Computed values

- hexagonal molybdenum(IV) telluride (P-6m2, #187), Nd(Mo) defect, 1a position with (x, y, z) = (0, 0, 0): HSE (remark: further charges may be stable; 4f levels left out) transition level above valence band (0/-1) 0.41 eV, transition level below conduction band (0/-1) 0.87 eV
- orthorhombic BaCaMgAsP (Cmc2_1, #36), Li(Mg) defect: r²SCAN+rVV10 with HSE06 band edges transition level above valence band (0/-1) 0.02 eV, transition level below conduction band (0/-1) 1.29 eV
- ullmannite-type IrSbSe (P2_13, #198), F(Se) defect: r²SCAN with HSE06 band edges (remark: further charges may be stable) transition level above valence band (+1/0) 1.46 eV, transition level below conduction band (+1/0) 0.45 eV, transition level above valence band (0/-1) 1.66 eV, transition level below conduction band (0/-1) 0.24 eV
- α-quartz silicon dioxide, (C(Si) + V(O)) complex: PBE0 (remark: some electrons of C_Si–v_O(-3) may be the host's own; C_Si–v_O(-3) may not be converged) transition level above valence band (-2/-3) 8.13 eV
- tetragonal BaLa2PtO5 (P4/mbm, #127), Mg(La) defect: HSE (remark: further charges may be stable) transition level above valence band (0/-1) 0.39 eV, transition level below conduction band (0/-1) 3.28 eV
- orthorhombic Sr7GeN6 (Pbcn, #60), H(i) defect: DD-RSH-CAM transition level above valence band (+1/-1) 2.39 eV, transition level below conduction band (+1/-1) 0.12 eV
- beta-Zn2P2O7 (C2/m), Li on Zn's site: r²SCAN with HSE06 band edges (remark: further charges may be stable) transition level above valence band (0/-1) 1.25 eV, transition level below conduction band (0/-1) 4.69 eV
- monoclinic Ag3P11 (Cm, #8), C(P) defect, Wyckoff position 4b at (0.33, 0.28, 0.27): HSE transition level above valence band (0/-1) 0.04 eV, transition level below conduction band (0/-1) 1.40 eV
- monoclinic Y3BiSe6 (P2_1/m, #11), V(Se) defect, reduced coordinates (0.38, 0.25, 0.53), position 2e: HSE (remark: further charges may be stable) transition level above valence band (+2/0) 1.15 eV, transition level below conduction band (+2/0) 1.00 eV
- zinc telluride, N(Te) defect: HSE transition level above valence band (0/-1) 0.07 eV, transition level below conduction band (0/-1) 2.25 eV
- low-pressure magnesium boronitride, Al(Mg) defect, Wyckoff position 2b at (0, 0, 0.25): HSE transition level above valence band (+1/0) 2.46 eV, transition level below conduction band (+1/0) 0.07 eV
- zircon-type hafnium orthosilicate, C(i) defect: DD-RSH-CAM (remark: further charges may be stable) transition level above valence band (+4/+2) 3.54 eV, transition level below conduction band (+4/+2) 5.38 eV, transition level above valence band (+2/0) 4.29 eV, transition level below conduction band (+2/0) 4.63 eV, transition level above valence band (0/-1) 5.47 eV, transition level below conduction band (0/-1) 3.44 eV
- Zn3P2S8 (P-4n2), F on S's site, site 8i at 0.03 0.24 0.37: r²SCAN with HSE06 band edges transition level above valence band (+1/-1) 1.89 eV, transition level below conduction band (+1/-1) 1.57 eV
- monoclinic LiC2O2 (C2/m, #12), V(C) defect, Wyckoff position 4i (0.36, 0, 0.33): r²SCAN with HSE06 band edges transition level above valence band (+1/0) 0.77 eV, transition level below conduction band (+1/0) 2.93 eV, transition level above valence band (0/-1) 2.85 eV, transition level below conduction band (0/-1) 0.85 eV
- 2H-WSe2 (P63/mmc), W vacancy: r²SCAN+rVV10 with HSE06 band edges transition level above valence band (0/-1) 0.51 eV, transition level below conduction band (0/-1) 0.99 eV, transition level above valence band (-1/-2) 0.93 eV, transition level below conduction band (-1/-2) 0.57 eV, transition level above valence band (-2/-3) 1.47 eV, transition level below conduction band (-2/-3) 0.03 eV
- monoclinic La2Ti2SiO9 (C2/m, #12), N(O) defect, Wyckoff position 4i (0.47, 0, 0.81): HSE transition level above valence band (+3/+2) 1.51 eV, transition level below conduction band (+3/+2) 2.74 eV